DFT results

| Compound | Symmetry | System | Theory | Remark | Result |
|---|---|---|---|---|---|
| AgLa₅Zn₄ | - | (110)-oriented slab, ~8 Å thick, outermost Ag replaced by Au | SOGGA | - | DOS within ~0.2 eV of EF 0.951 states/eV per atom |
| TaSn | P213 | (001) surface, 13.5 Å film | HSE03 | - | DOS within ~0.2 eV of EF 0.387 states/eV per atom |
| AgCuIn2Bi2 | F222 | (110) surface, 9.7 Å film | HSE | - | DOS within ~0.2 eV of EF 0.375 states/eV per atom |
| Au₅Cu₆Pt | No. 71 | (001) face, 17.7 Å thick film | HSE03 | - | DOS within ~0.2 eV of EF 0.223 states/eV per atom |
| GaNi₂Y | No. 194 | (10-10) face, 10.6 Å thick film | r²SCAN | doubtful | DOS within ~0.2 eV of EF 0.723 states/eV per atom |
| CNb₂S MAX phase | No. 194 | (11-20) face, 8.2 Å thick film | GGA-PBEsol | - | DOS within ~0.2 eV of EF 0.537 states/eV per atom |
| NiAgCu2In2 | P3m1 | (11-20) surface, 8.8 Å film | GGA-PBEsol | - | DOS within ~0.2 eV of EF 0.431 states/eV per atom |
| BiGaSn | No. 107 | - | r²SCAN | - | DOS within ~0.2 eV of EF 0.499 states/eV per atom; average vF 11.46 10⁵ m/s |
| CMoN₂Nb₃ | No. 71 | (100) face, 6.5 Å thick film | r²SCAN | - | DOS within ~0.2 eV of EF 0.483 states/eV per atom |
| HfCoSi2 | Cmcm | - | TASK | - | DOS within ~0.2 eV of EF 0.362 states/eV per atom |
| BiCa₂Pd₂ | No. 15 | (100) face, 14.6 Å thick film | GGA-PBEsol | - | DOS within ~0.2 eV of EF 0.329 states/eV per atom |
| Al₂Co₃Mo | No. 123 | (110) face, 3.9 Å thick film | GGA-PBEsol | - | DOS within ~0.2 eV of EF 1.198 states/eV per atom; spin polarization near EF -21.71 % |